First-principles data

r²SCAN run on BiIrSe (space group P213), (001)-oriented surface, 9.4 Å film (remark: doubtful: the gap is so narrow that the bands may be crossed or inverted) finished: calculated minimum direct band gap = 0.382 eV
HSE run on Pd2PtZr (space group P4/mmm), neutral Pt vacancy, 32-atom cell, from the pure elements (remark: doubtful: it includes the strain energy of another functional's geometry) finished: defect formation energy = 2.99 eV